{"formula": "AgZn3GaS5", "sg": "P1", "case": "(010) facet", "xc": "r2SCAN", "surface energy [J/m2]": 0.42}
{"formula": "Sc2TiO5", "sg": "P21/m", "case": "(001) facet", "xc": "r2SCAN", "surface energy [J/m2]": 0.91}
{"formula": "TiV4MnRu2", "sg": "P4/mmm", "case": "(113) facet", "xc": "r2SCAN", "surface energy [J/m2]": 2.99}
{"formula": "Zn4TeSe3", "sg": "P3m1", "case": "(10-10) facet", "xc": "r2SCAN+rVV10", "surface energy [J/m2]": 0.44}
{"formula": "LiCrF6", "sg": "P-1", "case": "(010) surface", "xc": "r2SCAN+U+rVV10", "surface energy [J/m2]": 0.17}
{"formula": "GaAlSe3", "sg": "Cm", "case": "(010) facet", "xc": "r2SCAN", "surface energy [J/m2]": 0.41}
{"formula": "YAlSiTe", "sg": "P-3m1", "case": "(0001) facet", "xc": "r2SCAN+rVV10", "surface energy [J/m2]": 0.16}
{"formula": "CsHfTe2", "sg": "R-3m", "case": "(10-14) facet", "xc": "r2SCAN+rVV10", "surface energy [J/m2]": 0.33}
{"formula": "CuNb2O6", "sg": "P21/c", "case": "(111) facet", "xc": "r2SCAN+U+rVV10", "surface energy [J/m2]": 1.07}
{"formula": "TiNb3Re2B4", "sg": "Pmm2", "case": "(011) surface", "xc": "r2SCAN", "surface energy [J/m2]": 2.88}
{"formula": "LiInI2", "sg": "I-42d", "case": "(213) facet", "xc": "r2SCAN+rVV10", "remark": "perhaps lowered by a distortion", "surface energy [J/m2]": 0.18}
{"formula": "BaNd2CuO5", "sg": "P4/mbm", "case": "(201) surface", "xc": "r2SCAN", "surface energy [J/m2]": 1.23}